Computed values

We ran r²SCAN on the (110) surface of UPt4Au [F-43m] (ending in half a plane of Pt over UPt2Au) and found that its work function is 4.6 eV.
When a La₂PdAs₂(101̄2) slab [P6₃/mmc] (top layer La, then half a layer of Pd and As) is calculated with r²SCAN+rVV10, the work function is 2.5 eV.